DFT results

MgNi2O4 in P-1 was studied in r2SCAN+U, where its electron effective mass m* equals 4.50 m_0.
Sc4MgZnGa2 in R-3m was studied in DFT (r2SCAN), where its Sc-3d N(EF) per eV per Sc atom equals 1.10, its Zn-3d N(EF) per eV per Zn atom equals 0.023, its Ga-4s N(EF) per eV per Ga atom equals 0.009 and its Ga-4p N(EF) per eV per Ga atom equals 0.062.
SrAg2In2 in #12 was studied in DFT (r2SCAN), where its lightness (L*) equals 85, its CIELAB a* (+ red, − green) equals 2, its b* value equals 7 and its C* (CIELAB color) equals 7.
Within r2SCAN shifted to the HSE06 gap, Ag2BiO3 in #34 is found to have a calculated E_onset − Eg of 0.06 eV, a lowest photon energy with direct absorption coefficient α_dir ≥ 10 μm⁻¹ of 1.87 eV, a direct contribution to the absorption coefficient at 589 nm of 30 per μm and a limiting efficiency of a 0.5-micrometre-thick solar cell based on the direct absorption spectrum of 28.4 %.